Computed values

ωB97M-V//ωB97X-D3(BJ) gives electron-impact dissociative attachment of LuCl2 gas forming LuCl and Cl⁻ (remark: not checked against measurements) a thermodynamic threshold (T = 0 K) of 0.75 eV. B2GP-PLYP-D3(BJ)//ωB97X-D3(BJ) gives gaseous Ta(NtBu)H (name: (tert-butylimido)hydridotantalum) (remark: not checked against measurements; a ground state's spin is unsure; lacks the spin-orbit correction; spin-contaminated) an electron affinity (vertical) of 0.68 eV and an electron affinity E(optimized neutral) − E(optimized anion) of 0.79 eV. r2SCAN predicts that LiTaO3 [R3c, #161] (LiNbO3-type structure, in shear on (0001) along [1-100], other stresses relaxed) (remark: this method missed its lab check) has an ideal shear strength (ISS) taken as the first peak in true stress of 8.54 GPa and a ratio of ideal shear strength to shear modulus of 0.086. r²SCAN ΔSCF gives a defect pair of interstitial O and N-site O in beta-Si3N4 [P6_3/m, #176] (charge -3, on the N site with 3 Si at 1.73 to 1.74 Å, atom: O with 2 Si at 1.73 to 1.76 Å, part of the defect) (remark: such values missed their lab check) an O 1s core-level binding energy shift relative to substitutional O on the N site in charge state +1 of -6.53 eV, an initial-state component of the O 1s XPS chemical shift, referenced to oxygen substituting for nitrogen in the +1 charge state of -6.37 eV and an O 1s XPS shift due to final-state effects (referenced to oxygen substituting for nitrogen in the +1 charge state) of -0.16 eV. PBE0-D3(BJ)/SMD//B3LYP-D4 with no outer waters and a literature proton hydration energy gives the aqueous half-reaction [VO2Cl(H2O)3] + e⁻ ⇌ [VOCl(OH)2(H2O)]⁻ + H2O (remark: the same calculation in ωB97M-V/SMD missed its lab check; the method's mean absolute error on like measurements is 0.38 V) a standard reduction potential E° versus the standard hydrogen electrode of 0.79 V. CCSD(T)//PBE0-D3(BJ) predicts that the gas-phase reaction BH2(NEtMe) → BH(NEtMe) + H (remark: not checked against measurements) has a BDE at 298 K of 443.7 kJ mol⁻¹. scalar-relativistic MP2 gives an isolated neutral N–Ar atom pair (lowest electronic state found, relative to the separate atoms) (remark: not checked against measurements) an interaction energy at a separation of 2.4 Å of 0.424 eV, an interaction energy at a separation of 2.6 Å of 0.192 eV, an interaction energy at a separation of 2.8 Å of 0.079 eV and an interaction energy at a separation of 3 Å of 0.027 eV. HSE06 predicts that an O atom (bonded to 3 Al at 1.79 to 1.86 Å; 1.2 Å into the amorphous Al2O3 from the interface) in a stack of amorphous Al2O3/amorphous InGa3Zn2O8 heterostructure (remark: one small model of the interface) has an IAO atomic charge of oxygen in the electronic ground state of -0.91 e.